First-principles data

Crystal	System	Theory	Remark	(+2/+1) charge transition level above the VBM of Si0.5Ge0.5 [eV]
Si vacancy near the interface of coherently strained Si0.5Ge0.5 on a Si(001) substrate	0.7 Å into the Si from interface 1, at a site bonded to 1 Ge + 3 Si	TASK	one site in one model; one charge is only metastable; the same calculation in HSE06 missed its lab check	-0.50